Simulation summary

According to HSE06 hybrid DFT, the O vacancy (VO) in low quartz (SiO$_{2}$) (charge -1, spin 1/2, about C1 symmetry, nucleus: O with 2 Si at 1.60 to 1.62 Å, 3.74 Å from the atom with the most spin) (remark: a lower, rearranged state exists) has an atomic p spin population ρ$_{p}$ (PAW sphere) of 0.002 electrons. According to HSE06 hybrid DFT, substitutional Al on the Ti site (AlTi) in anatase TiO$_{2}$ [I4$_{1}$/amd, tetragonal] (charge +1, spin 1, about Cs symmetry, nucleus: O with 1 Al at 1.87 Å and 2 Ti at 1.88 to 2.04 Å, 2.65 Å from the atom with the most spin, mean of 2 alike) (remark: a lower, rearranged state exists) has an atomic p spin population ρ$_{p}$ (PAW sphere) of 0.040 electrons. According to HSE06 hybrid DFT, the O self-interstitial neighboring substitutional C on the Al site (O$_\text{i}$–C$_\text{Al}$) in corundum (Al$_{2}$O$_{3}$) (charge 0, spin 1/2, about C1 symmetry, nucleus: O with 1 C at 1.20 Å, part of the defect, 1.84 Å from the atom with the most spin) (remark: this charge is never the stable one) has an atomic p spin population ρ$_{p}$ (PAW sphere) of 0.211 electrons. At the HSE06 hybrid DFT level, the N self-interstitial neighboring the H interstitial (N$_\text{i}$–H$_\text{i}$) in wurtzite AlN [P6$_{3}$mc, hexagonal] (charge +1, spin 1/2, about C1 symmetry, nucleus: N with 4 Al at 1.85 to 1.90 Å, 2.77 Å from the atom with the most spin) shows an atomic p spin population ρ$_{p}$ (PAW sphere) of 0.016 electrons.